Computed values

We ran LAK with a full core hole on r2SCAN geometries on an O atom (neighbours Ga at 1.81 Å (which has 4 O), Zn at 1.86 Å (4 O), In at 2.07 Å (6 O)) in low-density a-InGaZnO<sub>4</sub> model with ρ = 5.24 g·cm⁻³ (defect-free, quenched sample 1, 1 eV broadening, energy scale calibrated to ZnO's measured peak) (remark: such values missed their lab check; a learned potential made the glass) and found that its O K-edge onset energy (σ = 0.25 Mb) is 532.26 eV, its spectral centroid E<sub>c</sub> of the oxygen K-edge absorption in the range 528 to 548 eV is 538.53 eV, its oxygen K-edge absorption peak energy (1st of 2 peaks) is 534.4 eV and its hν at the 2nd of 2 O K-edge absorption maxima is 539.5 eV.